Simulation summary

[HISS] Si-centred dangling bond with mixed Si₂Ge back-bonding near SiO₂ on Si-strained Si₀.₅Ge₀.₅(001), 0.8 Å into the Si0.5Ge0.5 from interface 2, total charge 0, reaction: Si• + HCl → Si-Cl + H (remark: one path at one site in one model; a route with other bond changes is lower; the released atom ends up bonded, not free; not checked against measurements): energy of the transition state relative to the neutral dangling bond alone and HCl in the gas = 1.98 eV